crystal  symmetry  system  theory  result
SrSnS2  Pm, monoclinic  -  DFT (r2SCAN)  V/N 25.9 A^3/atom
Na2Li3Hg2Bi5  I4mm, tetragonal  -  r2SCAN+rVV10  V/N 25.1 A^3/atom
LiRhCuSb  F-43m, cubic  -  r2SCAN+rVV10  net spin moment 0.00 μ_B/atom
Cs2Pd5Se6  R-3m, rhombohedral  -  DFT (r2SCAN)  mass density 6.65 g/cm3; signed distance to the hull of all other phases (positive above) 77 meV atom⁻¹; cohesive energy of the solid 3.49 eV per atom; total density of states (TDOS) at EF 0.20 per eV per atom
Pb2Ta3S6  R3m  -  vdW-DF-cx  formation enthalpy -1.00 eV per atom
Zn3In2O6  R3m, rhombohedral  -  DFT (r2SCAN)  mass density 6.19 g/cm3; signed distance to the hull of all other phases (positive above) 84 meV atom⁻¹; cohesive energy of the solid 4.04 eV per atom
SrTiCl6  P1, triclinic  -  r2SCAN+rVV10  V/N 26.2 A^3/atom
MoZn9  P-3m1, trigonal  -  r2SCAN, quasi-harmonic to first order  r²SCAN orientation-averaged coefficient of linear thermal expansion at room temperature 17.9 ppm/K; mean αL (r²SCAN, 300–1000 K) 18.5 ppm/K; r2SCAN-calculated mean Grüneisen constant at room temperature 2.10; thermal pressure coefficient αK_T at room temperature calculated with r²SCAN 5.87 MPa/K
KCuTe2  P4/nmm  wavelength: 633, thickness: 10  r2SCAN, for the best-conducting or the mean polarisation  energy ħω_pl of the lowest plasma resonance (highest-conductivity or mean polarisation) 2.88 eV
Cu2SnS2  P-3m1, trigonal  -  hybrid DFT (HSE06)  calculated electronic band gap 0.61 eV
HgGaBSe4  Pc  -  r2SCAN+rVV10  V/N 22.3 A^3/atom
Na3VO4  P-42_1c, tetragonal  -  a learned potential, harmonic, on a structure that the potential relaxed and DFT didn't  lowest zone-center optical phonon frequency (MLIP, imaginary shown as negative) 42 cm⁻¹; maximum phonon frequency at Γ from a machine-learned interatomic potential (no NAC) 909 cm⁻¹; lowest cell-doubling zone-boundary phonon frequency (MLIP, imaginary modes shown as negative) 37 cm⁻¹; most negative phonon frequency (MLIP, 0 if no imaginary modes) 0 cm⁻¹; MLIP maximum phonon frequency 937 cm⁻¹; average phonon frequency from a machine-learning interatomic potential 325 cm⁻¹